DFT results

Zr-doped wurtzite AlN with Zr on 6.25% of cation sites and charge-compensating vacancies on 2.08% of cation sites, (0001)-oriented film at -1% biaxial strain, single Al₄₄Zr₃N₄₈ special quasirandom structure by r2SCAN+rVV10 (remark: this method missed its lab check) -> optical permittivity perpendicular to c 4.43, optical permittivity along c 4.66